Computed values

According to r2SCAN + harmonic transition-state theory, S migration by the interstitial mechanism in WSi2 [I4/mmm] (in the fastest direction, within the (001) plane) (remark: not checked against measurements; most of the impurity would be trapped at vacancies, so a measured diffusivity would be lower) has a log₁₀[D(100 °C)/(m² s⁻¹)] of -20.3, a log₁₀[D(400 °C)/(m² s⁻¹)] of -14.1, a log₁₀[D(800 °C)/(m² s⁻¹)] of -11.2, an activation energy for diffusion from the Arrhenius slope at 400 °C of 1.02 eV and a log₁₀ of the diffusivity prefactor in m²/s at 400 °C of -6.4.
At the r2SCAN+rVV10 level, an O atom (in C3H9O4Si; bonded to 2 O) of the adsorbed product of the step O-SiHMe(OEt)* + O3 → O-SiMe(OEt)(OOOH)* (earlier: SiHMe(OEt)2 binds at O-H and loses OEt as EtOH) on α-cristobalite SiO2(101) with 4.9 single silanols per nm² (coverage 0.61 per nm²) (remark: the product may have lower forms) shows a smallest bond length d(O–O) of 1.40 Å, a longest O-O bond distance of 1.48 Å and a height above the topmost non-hydrogen atom of the adsorbate-free surface of 2.1 Å.
At the HSE06 + transition-state theory with a kT/h prefactor level, an oxygen vacancy near the a-SiO2/β-Ga2O3(-201) interface (0.4 Å into the amorphous SiO2 from interface 1, total charge +2, reaction: H in the O vacancy + H on a nearby anion → the vacancy + H2) (remark: one path at one site in one model; an end point may not be fully relaxed; more than one step, with one saddle converged; the products have a lower arrangement; not checked against measurements) shows a log10 of the backward rate constant in s⁻¹, including ZPE correction, at 125 °C of -0.9 and a log10 of the backward rate constant in s⁻¹, including ZPE correction, at 400 °C of 5.0.
According to r2SCAN, the O_i–Nb_Hf center in m-HfO2 (charge -1) (remark: such values missed their lab check) has an O 1s binding-energy shift from the defect-free crystal in the initial-state approximation (average of 3 atoms 4.1 Å from the defect center) of -0.33 eV and an initial-state ΔBE(O 1s) vs. defect-free crystal (single atom at r = 5.0 Å from defect center) of -0.40 eV.
At the HSE06 level, gallium on the hafnium site near the interface of a-HfO2 on a-InGa3Zn2O8 (6.1 Å into the amorphous HfO2 from interface 1, at a site bonded to 7 O) (remark: one site in one model; this method missed its lab check) shows a Fermi-contact term A_iso for O-17, atom of highest spin density, q = 0 of -42.2 MHz.
At the HSE06 ΔSCF on r2SCAN geometries level, a Ga atom (with a share of the trapped electrons; neighbours O at 1.89, 1.90 and 1.97 Å; nearest metal Zn at 2.56 Å; 1.52 Å from the defect) at an O vacancy (charge 0; the missing O was bonded to 1 Ga and 2 Zn; nearest metals Ga at 1.5 Å, Zn at 1.8 Å, Zn at 2.1 Å, Ga at 2.8 Å and Ga at 3.3 Å) in amorphous Ga-Zn oxide (Ga:Zn = 1:1) (remark: not checked against measurements; a learned potential made the glass) shows a Ga 2p XPS binding energy shift vs. the mean over Ga atoms in the defect-free film of -0.31 eV.
At the r2SCAN on HSE06 geometries level, N on O's site next to a vacancy of O in cubic Y2O3 [Ia-3] (charge +2, spin 1/2, about C1 symmetry, nucleus: O with 4 Y at 2.21 to 2.34 Å, 3.28 Å from the atom with the most spin) (remark: in a test radical the isotropic part was over 25% off the all-electron value) shows an isotropic ¹⁷O HFCC of -2.71 MHz and a ¹⁷O anisotropic HFCC A_aniso (A∥ = A_iso + 2A_aniso) of -2.32 MHz.
At the r2SCAN+rVV10 level, the short-circuited WN/wz-Zn0.67Mg0.33O/WN heterostructure (N-terminated electrodes, all layers (0001)-oriented) (8 cation planes thick, ordered alloy with zigzag chains of the rarer cation, NiAs-type WN strained to fit the film, abrupt single-domain model) (remark: not checked against measurements; an electrode reconstructed; carriers spilled into the film in r2SCAN+rVV10, so barriers and fields reflect a pinned band edge, not the interface) shows an electric field in the film perpendicular to the interfaces (positive in the polarisation direction) of -2.9 MV/cm.